First-principles data

r2SCAN on r2SCAN+rVV10 geometries gives a surface O atom (bonded to 4 In; 1.9 Å below the surface's top heavy atom; one of 9 alike) of hydroxylated bixbyite In2O3(111), with 3.4 bridging OH per nm² a ground-state Bader charge of O of -1.27 e, a final-state Bader charge of O, including the core-hole charge of -0.81 e and a highest minus lowest initial-state O 1s core-level shift (CLS) among like atoms of 0.17 eV. optB88-vdW//rev-vdW-DF2 gives the reaction CH4* → CH3* + H* on Ni/Si-terminated NiSi(111) (remark: the same calculation in rev-vdW-DF2 missed its lab check) a forward activation barrier from the adsorbed reactant of 1.33 eV and an Ea,app (from the gas-phase reactant) of 1.13 eV. r2SCAN meta-GGA predicts that Yb-doped wurtzite AlN with Yb on 4.17% of cation sites (stress-free, one quasi-random Al46Yb2N48 cell) (remark: the same calculation in r2SCAN+rVV10 missed its lab check) has a thickness coupling coefficient kt² of 7.3 %. scalar-relativistic ωB97M-V predicts that a pair of neutral As and Hf atoms in vacuum (lowest electronic state found, relative to the separate atoms) (remark: not checked against measurements) has an interatomic potential energy U(r) at r = 0.35 Å of 8229.6 eV, an interatomic potential energy U(r) at r = 0.4 Å of 5567.5 eV, an interatomic potential energy U(r) at r = 0.45 Å of 3905.7 eV, an interatomic potential energy U(r) at r = 0.5 Å of 2810.2 eV, an interatomic potential energy U(r) at r = 0.6 Å of 1494.3 eV and an interatomic potential energy U(r) at r = 0.7 Å of 820.3 eV. HSE06 hybrid DFT predicts that a C–Sn defect pair (C_O–Sn_Si) in low quartz (SiO2) (charge -1, spin 1/2, about C1 symmetry, nucleus: O with 2 Si at 1.60 to 1.61 Å, 2.86 Å from the atom with the most spin) has a ¹⁷O hyperfine coupling (Axx + Ayy + Azz)/3 of -6.79 MHz, an A_dip(¹⁷O) (A∥ = A_iso + 2A_dip) of -1.68 MHz, a ¹⁷O quadrupolar coupling constant CQ of -5.77 MHz, an EFG asymmetry parameter η of 0.20, a spin density integrated over the atom's Voronoi cell of 0.013 electrons and an integrated s spin density inside the atomic PAW sphere of 0.001 electrons. a collision-limit estimate on CCSD(T)//PBE0-D3(BJ) with Lindemann falloff gives the gas-phase reaction P(CH3)3 → P(CH3)2 + CH3 (remark: not checked against measurements) a lg(k_upper / s⁻¹) at 300 °C, 100 Pa of N2 of -8.8. B2GP-PLYP-D3(BJ)//ωB97X-D3(BJ) predicts that the gas-phase dissociation RuMe(CO)2 → RuMe(CO) + CO (remark: not checked against measurements) has a BDE(0 K) of 1.74 eV. B2GP-PLYP-D3(BJ)//ωB97X-D3(BJ) gives gaseous Mo(NtBu)2(NH2)2 (name: diamidobis(tert-butylimido)molybdenum) (remark: not checked against measurements) an electron affinity E(optimized neutral) − E(optimized anion) of 0.02 eV and a vertical detachment energy of the anion of 1.22 eV. PBE0-D3(BJ) on r2SCAN+rVV10 geometries gives the reaction Si-O + H2O → Si-OH + H-O of one molecule with one Si-O bond in phosphosilicate glass with one P to eight Si (modelled as Si32P4O74) (at one 1.65 Å bond picked for a low product, with the attacked Si bonded to 4 O, and the leaving O to 1 P and 1 Si at an angle of 130° to the bond) (remark: the same calculation in r2SCAN+rVV10 missed its lab check on reaction energies; the glass is a bond-switching model) a product-state energy with the free molecule plus empty glass as the zero of energy (negative = more stable) of -0.82 eV. r2SCAN meta-GGA predicts that an In atom (neighbours O at 2.04, 2.12, 2.13, 2.30, 2.36 and 2.38 Å; nearest metal Zn at 2.99 Å; 3.72 Å from the defect) at an O vacancy (charge +1; the missing O was bonded to 1 In and 3 Zn; nearest metals Zn at 1.9 Å, In at 1.9 Å, Zn at 2.3 Å, Zn at 2.5 Å and Zn at 3.5 Å) in amorphous In-Ga-Zn-O (In:Ga:Zn = 1:1:2) (remark: not checked against measurements; a learned potential made the glass; this method's Ga and In couplings were 30 to 70% too small in two measured radicals; the isotropic part lacks core polarization; this form is never the stable one in HSE06) has an a_iso(¹¹⁵In) of 19.1 MHz, a ¹¹⁵In HFCC (smallest-magnitude principal component) of 17.5 MHz, a principal value of A(¹¹⁵In) with the second-largest magnitude of 18.3 MHz and a ¹¹⁵In hyperfine interaction along the principal axis of strongest coupling of 21.6 MHz. HSE06 hybrid DFT predicts that Nb replacing Mg in rock-salt MgO (in its lowest form at each charge) (remark: not checked against measurements) has a principal value of the isotropic elastic dipole tensor, P, for q = +3 and EF = E_VBM (positive = expansive) of 12.1 eV. scalar-relativistic r2SCAN gives a pair of neutral Na and Sb atoms in vacuum (lowest electronic state found, spin-unrestricted) a Nα − Nβ at R = 0.2 Å of 2, a Nα − Nβ at R = 0.25 Å of 2, a Nα − Nβ at R = 0.3 Å of 2, a Nα − Nβ at R = 0.35 Å of 0.00, a Nα − Nβ at R = 0.4 Å of 0.00 and a Nα − Nβ at R = 0.45 Å of 0.00. r2SCAN meta-GGA gives an O atom (bonded to 1 In and 2 Ga; 3.25 Å from the defect) at an O vacancy holding one H (charge -1; as H on metal; the missing O was bonded to 2 In and 1 Zn; nearest metals In at 1.9 Å, Zn at 2.2 Å, In at 2.2 Å, Ga at 3.3 Å and Ga at 3.6 Å) in amorphous InGaZnO4 (a-InGaZnO4) (remark: such values missed their lab check; a learned potential made the glass; it may ionize in a larger cell; metals trap two of the electrons, and in HSE06 such forms are almost never as stable as charge +1; includes a lasting rearrangement of the glass) a NQCC C_Q for ¹⁷O of 4.98 MHz and an EFG asymmetry parameter η of 0.22. ωB97M-V//ωB97X-D3(BJ) gives the gas-phase dissociation GeCl2(PH3)⁻ (in loosely held pieces) → GeCl(PH3)⁻ (as loosely held pieces) + Cl (remark: not checked against measurements; a ground state's spin is unsure) a dissociation energy at 0 K of 4.26 eV. r2SCAN meta-GGA predicts that an O atom (bonded to 2 In, 1 Ga and 1 Zn; 2.70 Å from the defect) at interstitial H (charge -1; as H on metal; nearest metals Zn at 1.7 Å, In at 2.0 Å, Ga at 2.5 Å, Zn at 3.0 Å and In at 3.1 Å) in amorphous In-Ga-Zn-O (In:Ga:Zn = 4:2:3) (remark: such values missed their lab check; a learned potential made the glass; usually not the lowest form at this charge; includes a lasting rearrangement of the glass) has a NQCC C_Q for ¹⁷O of -2.72 MHz and an EFG asymmetry parameter η of 0.68. r2SCAN-D4/SMD//B3LYP-D4 gives the Ge(OH)3-GeH3 + H2O2 reaction in water (Ge–Ge bond oxidation, Ge cluster model) (3 further explicit waters, etchant at 1 mol/L, multistep oxidation) (remark: this method missed its lab check; in ωB97M-V/SMD it lies below a neighboring minimum, so is no barrier from that side) a relative Gibbs free energy of TS1 (Ge-O bond forming and 2 H transfers, 25 °C, separated reactants set to zero) of 57.2 kJ mol⁻¹. scalar-relativistic r2SCAN predicts that an isolated pair of neutral In and Ta atoms (lowest electronic state found, spin-unrestricted) has a ⟨S²⟩ at 0.4 Å of 3.03, a ⟨S²⟩ at 0.45 Å of 2.03, a ⟨S²⟩ at 0.5 Å of 2.01, a ⟨S²⟩ at 0.6 Å of 2.02, a ⟨S²⟩ at 0.7 Å of 2.02 and a ⟨S²⟩ at 0.8 Å of 2.02. transition-state theory with Eckart tunneling on r2SCAN-D4//ωB97X-D3(BJ) predicts that the gas-phase reaction C6H5NH2 + SiF(OSiH3)3 → HF + Si(OSiH3)3(NHC6H5) (second reactant: a molecular model of a fluoride; surface modeled: silica) (remark: not checked against measurements) has a log₁₀ of the second-order rate constant (cm³ molecule⁻¹ s⁻¹) in the infinite-pressure limit at 100 °C of -31.0, a log₁₀ of the second-order rate constant (cm³ molecule⁻¹ s⁻¹) in the infinite-pressure limit at 200 °C of -28.1, a log₁₀ of the second-order rate constant (cm³ molecule⁻¹ s⁻¹) in the infinite-pressure limit at 300 °C of -26.2 and a log₁₀ of the second-order rate constant (cm³ molecule⁻¹ s⁻¹) in the infinite-pressure limit at 400 °C of -24.8. r2SCAN + T-matrix and Boltzmann transport gives interstitial Li in zinc-blende InAs (F-43m) (charge +1, no free-carrier scattering, 1e20 defects/cm³) (remark: this method missed its lab check on dopants that give free carriers; the defect's scattering is probably a little low; the host's gap nearly or wholly closes in this functional) an average phonon-defect scattering rate at 0.5 THz of 0.023 ns⁻¹, an average phonon-defect scattering rate at 1 THz of 0.79 ns⁻¹, an average phonon-defect scattering rate at 1.5 THz of 17 ns⁻¹ and an average phonon-defect scattering rate at 2 THz of 40 ns⁻¹. DFT (PBEsol) predicts that polar orthorhombic (Pca21) Hf0.5Zr0.5O2 with Mg on 3.12% of the cation sites, compensating vacancies on 1.56% of the O sites and uncompensated vacancies on 3.12% of the O sites (stress-free, one quasi-random Zr16Hf15MgO61 cell, single domain, axis 1 the long one and 3 along the polarization as counted from fluorite) (remark: not checked against measurements) has a stiffness matrix element C11 of 344 GPa, a stiffness matrix element C22 of 366 GPa, a stiffness matrix element C33 of 359 GPa, a stiffness matrix element C23 of 123 GPa, a stiffness matrix element C13 of 111 GPa and a stiffness matrix element C12 of 138 GPa. rev-vdW-DF2 gives Cu in place of one Si atom 1.9 Å below the Co/Si-terminated CoSi2(110) surface (remark: this method missed its lab check on pure metals) a substitutional energy of Cu at the Si site (μ_Cu and μ_Si from the pure solids) of 1.51 eV and a segregation energy relative to the equivalent site 3.8 Å below the surface (negative if this site is favored) of 0.13 eV. ωB97M-V//r2SCAN+rVV10 predicts that the reaction N-H* + Hf(NO3)4 → N-Hf(NO3)3* + HNO3 on AlN(0001), with NH2 on three in four of the top Al atoms and NH3 on the rest (1.00 nm² cell) (remark: r2SCAN+rVV10 missed its lab check on barriers; a higher saddle may lie on the way; the adsorbed molecule has a nearly broken bond; the polar slab has an unscreened field) has an Ea from the adsorbed state of 2.14 eV. rev-vdW-DF2//r2SCAN+rVV10 predicts that the etch step *IrF5 + *F → IrF6(g) (the Ir is an adatom, and takes F from the terrace) on Ir(111) with 3.9 F per nm² on its terrace (1.02 nm² cell) (remark: not checked against measurements) has a ΔE_reaction (product adsorbed, most stable form found) of 0.34 eV. r2SCAN+rVV10 predicts that wurtzite AlN co-doped with Zn (16.7% of cation sites) and Hf (16.7% of cation sites) ((0001) film at +1% biaxial strain, one quasi-random Al32Zn8Hf8N48 cell) (remark: this method missed its lab check) has a thickness coupling coefficient kt² of 16.7 %. ωB97M-V//ωB97X-D3(BJ) predicts that gaseous VI (name: vanadium monoiodide) (remark: not a one-electron transition, so may not be a spectrum's first strong band) has a V 3d weight in the hole orbital created by vertical ionization of 81 %, an I 5p weight in the hole orbital created by vertical ionization of 17 % and an rms radius of the hole orbital for vertical ionization of 1.4 Å. rev-vdW-DF2//r2SCAN+rVV10 predicts that the reaction Si2H6(g) → Si2H5* + H* (dissociative adsorption) at the two atoms of one dimer (bare Ge and bare Ge) on clean, fully strained Si0.5Ge0.5(001)-2×1, lattice-matched in plane to Si (strain −2.0%) (2.36 nm² cell) (remark: not checked against measurements; one random arrangement of the alloy) has a ΔE_ads before reaction (negative if bound) of -0.56 eV and a reaction energy relative to the separated reactants of -1.50 eV. HSE06 on r2SCAN+rVV10 geometries predicts that the 180° domain boundary on (10-10) in wurtzite BeO (the zigzag inversion boundary IDB*) (remark: not checked against measurements) has a domain wall formation energy (DWE) of 207.4 mJ/m² and a domain-wall migration barrier per unit area of 508.9 mJ/m². harmonic transition-state theory on r2SCAN+rVV10//rev-vdW-DF2 gives the splitting of surface-bound MoONCl into surface-bound MoON and one chlorine adatom on the (001) face of beta-Mo2N terminated by molybdenum and nitrogen (remark: the same calculation in rev-vdW-DF2 missed its lab check on barriers) a log10 of the forward rate coefficient in s⁻¹ at 200 °C of 6.3, a log10 of the forward rate coefficient in s⁻¹ at 300 °C of 7.4, a log10 of the forward rate coefficient in s⁻¹ at 400 °C of 8.2 and a log10 of the site-normalized backward rate constant in s⁻¹ at unit coverages, 300 °C of 10.5. rev-vdW-DF2 predicts that SiHSiH* → 2 SiH* on Ru(10-11) (remark: not checked against measurements; an adsorbate has partly split) has a surface reaction energy ΔE, each adsorbate in its own cell of -0.05 eV. B2GP-PLYP-D3(BJ)//ωB97X-D3(BJ) predicts that the removal of one oxygen atom from an isolated RuO2 molecule to leave RuO (remark: not checked against measurements) has a BDE(0 K) of 5.58 eV. harmonic transition-state theory on optB88-vdW//rev-vdW-DF2 predicts that the reaction C6H6* → cyclo[CCHCHCHCHCH]* + H* on Si-terminated C54-TiSi2(111) precovered with 18.4 Si per nm² (1.36 nm² cell) (remark: the same calculation in rev-vdW-DF2 missed its lab check on clean surfaces' barriers; the surface itself rearranges; the layer rearranges into a lower form than its reference; the layer is metastable; only an estimate, as no saddle converged) has a log10 of the reaction probability per gas-surface collision at 300 °C of -0.8. rev-vdW-DF2 predicts that SiI3CH3 adsorbed on Si-terminated ZrSi2(021) (axes c < a < b) (remark: this method missed its lab check) has an adsorption energy, with more negative values meaning stronger binding of -0.81 eV and a formation energy referenced to gas-phase CH4, SiH4, HI and H2 of -2.77 eV.